C21H19N3O4 (P1) / r2SCAN+rVV10 / E_f -0.17 eV atom⁻¹
Cs3Nd2TbTe6 (No. 12) / r2SCAN+rVV10 / E_f -1.68 eV atom⁻¹